the (110) monoclinic La<sub>3</sub>NSeTe surface (space group P2<sub>1</sub>/m) (11.4 Å thin film) was studied in PET-OMat-S (machine-learned potential), where its surface formation energy equals 0.60 J m⁻².

The neutral F interstitial in orthorhombic K<sub>3</sub>NbO<sub>9</sub>Ta<sub>2</sub> (space group Cmmm) (30-atom simulation cell, with respect to the elemental phases) was studied in DFT-PBEsol, where its formation energy E<sub>f</sub> equals 0.96 eV.

The (100) surface of Fr2MoOCl5 (space group I4mm) (3.6 Å film) was studied in DFT-HSE06, where its calculated E<sub>g</sub> equals 2.91 eV.

Neutral antisite Ag on the Mg sublattice in tetragonal Ag<sub>5</sub>MgZn<sub>2</sub> (space group I4/mcm) (32-atom host supercell) was studied in r²SCAN+SOC, where its DOS near E<sub>F</sub> (about ±0.4 eV) equals 0.262 states/eV per atom.